First-principles data

Task: estimate the r2SCAN + spin-orbit coupling result for monoclinic Sr₄Te₃S [P2/c].
Answer: valence spin splitting 0.00 meV, valence spin splitting coefficient α 0.00 eV Å, conduction spin splitting 0.00 meV and conduction spin splitting coefficient α 0.00 eV Å

Q: What does r2SCAN + spin-orbit coupling give for rhombohedral CaCs₆Cl₈ [R-3]?
A: The valence spin splitting is 0.00 meV, the valence spin splitting coefficient α is 0.00 eV Å, the conduction spin splitting is 0.00 meV and the conduction spin splitting coefficient α is 0.00 eV Å.

Task: estimate the r2SCAN + spin-orbit coupling result for monoclinic C₄H₁₀N₄O₂ [C2/c].
Answer: valence spin splitting 0.00 meV, valence spin splitting coefficient α 0.00 eV Å, conduction spin splitting 0.00 meV and conduction spin splitting coefficient α 0.00 eV Å

Task: estimate the r2SCAN + spin-orbit coupling result for monoclinic NaCl₅ [Cm].
Answer: valence spin splitting 0.00 meV and conduction spin splitting 0.00 meV

Task: estimate the r2SCAN + spin-orbit coupling result for orthorhombic NbO(PO4) [Pnma].
Answer: valence spin splitting 0.00 meV, valence spin splitting coefficient α 0.00 eV Å, conduction spin splitting 0.00 meV and conduction spin splitting coefficient α 0.00 eV Å

Task: estimate the r2SCAN + spin-orbit coupling result for monoclinic SnBa₂Te₂S₂ [P2₁/m].
Answer: valence spin splitting 0.00 meV, valence spin splitting coefficient α 0.00 eV Å, conduction spin splitting 0.00 meV and conduction spin splitting coefficient α 0.00 eV Å

Q: What does r2SCAN + spin-orbit coupling give for tetragonal Sn₂PtRuNb₂ [I-42d]?
A: The valence spin splitting is 8 meV, the valence spin splitting coefficient α is 0.21 eV Å and the conduction spin splitting is 0.00 meV.

Q: What does r2SCAN + spin-orbit coupling give for Ce2O(AsO4)2 [Cmce]?
A: The valence spin splitting is 0.00 meV, the valence spin splitting coefficient α is 0.00 eV Å, the conduction spin splitting is 0.00 meV and the conduction spin splitting coefficient α is 0.00 eV Å.

Task: estimate the r2SCAN + spin-orbit coupling result for Ca3Ce2TiP6 [C2/m].
Answer: valence spin splitting 0.00 meV, valence spin splitting coefficient α 0.00 eV Å, conduction spin splitting 0.00 meV and conduction spin splitting coefficient α 0.00 eV Å

Q: What does r2SCAN + spin-orbit coupling give for monoclinic C₂₄H₂₂Cl₆N₆O₄Zn [C2]?
A: The valence spin splitting is 8 meV and the conduction spin splitting is 0.00 meV.

Task: estimate the r2SCAN + spin-orbit coupling result for trigonal ZnAcIO₆ [P312].
Answer: valence spin splitting 62 meV and conduction spin splitting 0.00 meV

Q: What does r2SCAN + spin-orbit coupling give for monoclinic Ca₆AsN₂I₃ [C2/m]?
A: The valence spin splitting is 0.00 meV, the valence spin splitting coefficient α is 0.00 eV Å, the conduction spin splitting is 0.00 meV and the conduction spin splitting coefficient α is 0.00 eV Å.